the reaction NH3* → NH2* + H* on Al-terminated NiAl(100) by optB88-vdW//rev-vdW-DF2 (remark: not checked against measurements) -> reaction energy (each species adsorbed separately) -1.10 eV
amorphous In-Ga-Zn oxide (In:Ga:Zn = 1:2:1), Ga atom (neighbours O at 1.83, 1.86 and 1.92 Å; H at 1.54 Å; nearest metal In at 3.09 Å; 1.54 Å from the defect) at an O vacancy holding two H (charge 0; as two H on metals; the missing O was bonded to 2 Ga and 1 Zn; nearest metals Ga at 1.7 Å, Zn at 2.6 Å, Ga at 2.6 Å, Ga at 3.1 Å and Ga at 3.1 Å) by LAK on r²SCAN geometries (remark: such values missed their lab check; a learned potential made the glass; includes a lasting rearrangement of the glass) -> quadrupole coupling C_Q of ⁷¹Ga -26.0 MHz, field-gradient asymmetry η 0.58
gas-phase oxidative addition of SiH2Cl2 to Rh(Me-amd)(CO) to give RhH(Me-amd)(SiHCl2)(CO), Me-amd: N,N'-dimethylacetamidinate by PW6B95-D3(BJ)//ωB97X-D3(BJ) (remark: the same calculation in ωB97M-V missed its lab check on transition metals' reaction enthalpies) -> reaction enthalpy at 298 K -175.8 kJ/mol
aqueous conversion of [Au(C10H13N2O8)(OH)]³⁻ (linear, singlet, ligand bound by 1 carboxyl O, protonated at amine N) to [Au(C10H12N2O8)]³⁻ (linear, singlet, ligand bound by 2 carboxyl O), balanced by liquid water; ligand, in any protonation state: ethylenediaminetetraacetate by PBE0-D3(BJ)/SMD//B3LYP-D4 with no outer waters (remark: not checked against measurements) -> standard Gibbs energy change at 25 °C 9.8 kJ/mol
clean rutile GeO2(110) surface after O → 2 F exchange at 2.8 O sites per nm², 1.07 nm² cell by HSE06//r²SCAN+rVV10 (remark: sensitive to the slab's thickness) -> highest occupied level of the slab's upper half (relative to vacuum) -10.05 eV, lowest unoccupied level of the slab's upper half (relative to vacuum) -5.67 eV
GaP, Mn at an interstitial site by r2SCAN -> Bader charge of the Mn atom (defect charge +2) 0.97 e, Bader charge of the Mn atom (defect charge +1) 0.75 e, Bader charge of the Mn atom (defect charge 0) 0.58 e
pristine Si0.5Ge0.5(100) in the p(2×2) asymmetric-dimer configuration, one impact of a neutral 50 eV Ar atom, incident along the normal, on a line that passes 0.80 Å from Ge at the top and 1.81 Å from Ge 1.5 Å below the top, slab at 0 K, depths below the host's highest atom, negative above it by r²SCAN molecular dynamics (remark: one trajectory, not a mean) -> depth of the projectile (at 0.8 fs) -3.77 Å, depth of the projectile (at 5 fs) -3.12 Å, depth of the projectile (at 9.2 fs) -2.47 Å, depth of the projectile (at 13.5 fs) -1.82 Å, depth of the projectile (at 18 fs) -1.18 Å, depth of the projectile (at 20.2 fs) -0.94 Å
LiF(100), ligand transfer F* + BBr3 → Br* + BFBr2, which hands Br to a top Li atom (originally bonded to 5 F), 1.18 nm² cell by transition-state theory on rev-vdW-DF2//r²SCAN+rVV10 (remark: r2SCAN+rVV10 missed its lab check on barriers; a lower path may exist; the saddle may be that of another motion) -> log10 of the rate of crossing the barrier in s⁻¹ (from the gas at 1 Torr, per free site, 150 °C) 2.9, log10 of the rate of crossing the barrier in s⁻¹ (from the gas at 1 Torr, per free site, 250 °C) 2.6, log10 of the rate of crossing the barrier in s⁻¹ (from the gas at 1 Torr, per free site, 350 °C) 2.5, log10 of the rate constant of crossing the barrier in s⁻¹ (from the adsorbed state, 150 °C) 7.0, log10 of the rate constant of crossing the barrier in s⁻¹ (from the adsorbed state, 250 °C) 8.0, log10 of the rate constant of crossing the barrier in s⁻¹ (from the adsorbed state, 350 °C) 8.7
pristine Ir(111), band of the symmetric N-C stretch of CH3 bonded to N (4 modes per cell) at the reacting site after the step Hf(NMe2)4 → Hf(NMe2)3* + NMe2*, 1.0 nm² cell by PBEsol (remark: the product may have lower forms) -> mean length of the stretching bonds 1.457 Å
interstitial H at the Σ5 (310)[001] symmetric tilt grain boundary in fcc Cu, one H atom per 0.20 nm² of boundary, pulled along its normal at 0 K with the lateral lattice held, 40-site bicrystal 3.6 Å across at its narrowest with boundaries 12 Å apart, strain counted from the clean bicrystal's length, tension positive by PBEsol -> normal stress (at 15.75% strain) 13.4 GPa, normal stress (at 16.5% strain) 12.6 GPa
amorphous form of Ga2O3, O atom (bonded to 3 Ga; 2.83 Å from the defect) at an O vacancy holding two H (charge 0; as two H on metals; the missing O was bonded to 3 Ga; nearest metals Ga at 1.9 Å, Ga at 2.2 Å, Ga at 2.6 Å, Ga at 2.7 Å and Ga at 2.9 Å) by r2SCAN (remark: such values missed their lab check; a learned potential made the glass) -> quadrupole coupling C_Q of ¹⁷O 5.48 MHz, field-gradient asymmetry η 0.31
BN (F-43m), Mg on the B site adjacent to H at an interstitial site, charge 0, atom: N with 3 B at 1.50 to 1.51 Å and 1 Mg at 1.82 Å, 1.8 Å from the defect by r2SCAN -> Bader charge of N (ground state) -2.23 e, change in the Bader charge of N (from the perfect crystal) -0.04 e